Simulation summary

crystal	case	functional	remark	result
adsorbed MoO(acac) on the molybdenum (111) surface	acac: acetylacetonate	optB88-vdW//rev-vdW-DF2	the same calculation in rev-vdW-DF2 missed its lab check	formation energy (against Mo(s), CH4(g), H2O(g) and H2(g)) 0.76 eV
amorphous InGaZnO$_4$ with one O atom replaced by Cl	at an O site originally bonded to Ga at 1.93 Å, Zn at 1.95 Å, Ga at 1.97 Å, Fermi level at the conduction band minimum, against ½Cl2 and ½O2	r²SCAN	a learned potential made the glass; not checked against measurements; one site in one model	formation energy (charge +1) 0.69 eV
CH3C(O)NC adsorbed on Ru(0001)	-	optB88-vdW//rev-vdW-DF2	the same calculation in rev-vdW-DF2 missed its lab check	formation energy (against CH4(g), NH3(g), H2O(g) and H2(g)) 2.88 eV
AlH2 adsorbed on Rh(111)	-	RPBE//rev-vdW-DF2	the same calculation in rev-vdW-DF2 missed its lab check; a bond is so stretched that an adsorbate may be little more than its pieces	formation energy (against Al(s) and H2(g)) -1.46 eV